Calculated properties

monoclinic HfO2, W interstitial defect (W_i), charge +1, spin 1/2, about C1 symmetry
functional: r2SCAN on HSE06 geometries
summed spin population Σρ(Hf): 0.08 electrons
summed spin population Σρ(O): 0.24 electrons
summed spin population Σρ(W): 0.68 electrons